Computed values

Task: estimate the PBEsol result for hexagonal Al3CuZr3Si2 (10-10) (P-62m) (17.4 Å thin film).
Answer: near-Fermi-level density of states (DOS, window half-width ≈ 0.2 eV) 0.514 states/eV per atom

Q: What does PBEsol give for a neutral P vacancy (next to 6 Hf and 3 Rh) in HfRhP (P31m) (27-atom cell)?
A: The near-Fermi-level density of states (DOS, window half-width ≈ 0.4 eV) is 0.553 states/eV per atom.